DFT results

| compound | symmetry | method | atomic volume [Å3/atom] |
|---|---|---|---|
| NaAuHfO3 | P21/c | r2SCAN meta-GGA | 14.0 |